Computed values

tantalum monoarsenide [P63mc] by rev-vdW-DF2 => average volume per atom 18.7 Å3/atom
ordered Si0.3Ge0.7 [Cm] by PBE => average volume per atom 22.8 Å3/atom
LaRu2Si2 [I4/mmm] by revPBE => theoretical bandgap energy 0.00 eV [expt.: band gap = 0 eV (ThCr2Si2 type, a metal, no gap)]
ordered Sn0.25Ge0.75 [P3m1], strained +1.5% in shear between [1-100] and [11-20] by PBEsol => nearest-neighbor distance averaged over all atoms 2.520 Å, shortest center-to-vertex distance in the Sn coordination polyhedron 2.592 Å, distance from tin to the furthest atom in its first coordination sphere 2.662 Å
vanadium(III) oxyfluoride [P21] by PBE+U => average volume per atom 11.6 Å3/atom
BaSi6N8 [Imm2], -0.5% (100) biaxial strain by r2SCAN => theoretical minimum direct energy gap 4.188 eV
ordered In0.25Ga0.625Al0.125N [P3m1], -0.8% (0001) biaxial strain by PBE => perpendicular strain ε⊥ along the (0001) normal 0.406 %
LiLaBi2 [P4/nmm], -0.75% uniaxial strain along [110] by r2SCAN => mean transverse normal strain 0.246 %
Ga3Sc2Sb5 [Imm2] by PET-MAD-S 1.6 (machine-learned potential) => E_f -0.31 eV per atom
VCr2GaO6 [C2] by PBE+U => a 9.688 Å, lattice constant b 5.088 Å, lattice parameter c 8.824 Å, conventional unit cell angle β 107.9 deg
Sn5Ge2Si5 [P3m1] by PET-OMat-S (machine-learned potential) (remark: without LO-TO splitting) => highest-frequency Γ mode without LO–TO splitting 401 1/cm
Sn5Ge7 [C2], +1.5% biaxial strain in the (010) plane by HSE06 => theoretical bandgap energy 0.29 eV